DFT results

[DFT-r2SCAN] rocksalt cadmium telluride (Fm3̄m): density of states within about 0.2 eV of the Fermi level = 0.332 states/eV per atom, mean Fermi velocity = 5.359 10⁵ m/s, energy relative to the zinc blende structure = 173.6 meV/atom
[rSCAN] YNi₂Si₂ (I4/mmm): density of states within about 0.2 eV of the Fermi level = 0.582 states/eV per atom
[rSCAN] sodium iron arsenide (P4/nmm): density of states within about 0.2 eV of the Fermi level = 0.501 states/eV per atom
[WC] Au2SnIn (P3m1) (remark: doubtful): density of states within about 0.2 eV of the Fermi level = 0.372 states/eV per atom
[DFT-PBEsol] rubidium (Im3̄m): density of states within about 0.2 eV of the Fermi level = 0.887 states/eV per atom, mean Fermi velocity = 7.350 10⁵ m/s, Drude plasma energy (mean over directions) = 3.801 eV, resistivity times mean free path, ρλ (mean over directions) = 24.87 10⁻¹⁶ Ω m²; vs experiment: plasma energy = 3.65 eV (from optical plasma edge, core polarisation neglected)
[DFT-r2SCAN] VNb2CN2 (P-6m2), on the lattice of TaNb2CN2: density of states within about 0.2 eV of the Fermi level = 0.466 states/eV per atom, Drude plasma energy (mean over directions) = 3.571 eV, Drude plasma energy (in the basal plane) = 4.247 eV, resistivity times mean free path, ρλ (mean over directions) = 15.63 10⁻¹⁶ Ω m², resistivity times mean free path, ρλ (in the basal plane) = 11.01 10⁻¹⁶ Ω m², resistivity times mean free path, ρλ (along c) = 96.81 10⁻¹⁶ Ω m²
[MS2] C15 SrIr₂: density of states within about 0.2 eV of the Fermi level = 0.998 states/eV per atom
[PW91] rocksalt scandium arsenide (Fm3̄m), (001) biaxial strain, ε = -1%: density of states within about 0.2 eV of the Fermi level = 0.134 states/eV per atom
[DFT-PBEsol] LuNi2 Laves phase (Fd-3m): density of states within about 0.2 eV of the Fermi level = 0.622 states/eV per atom, shear modulus (Hill average) = 62.65 GPa, Young's modulus (Hill average) = 164.6 GPa, elastic constant C11 = 209.0 GPa, elastic constant C12 = 115.8 GPa, elastic constant C44 = 76.38 GPa
[DFT-r2SCAN] AlB2-type ZrB2 (P6/mmm): density of states within about 0.2 eV of the Fermi level = 0.095 states/eV per atom, Drude plasma energy (mean over directions) = 4.512 eV, Drude plasma energy (in the basal plane) = 4.562 eV, Drude plasma energy (along c) = 4.410 eV, resistivity times mean free path, ρλ (mean over directions) = 23.15 10⁻¹⁶ Ω m², resistivity times mean free path, ρλ (in the basal plane) = 22.58 10⁻¹⁶ Ω m²
[DFT-PBEsol] bcc Sn (Im-3m): density of states within about 0.2 eV of the Fermi level = 0.572 states/eV per atom, mean Fermi velocity = 14.93 10⁵ m/s, energy relative to the diamond structure = 3.55 meV/atom
[DFT-r2SCAN] Heusler ScPt₂Sn: density of states within about 0.2 eV of the Fermi level = 0.485 states/eV per atom, mean Fermi velocity = 6.968 10⁵ m/s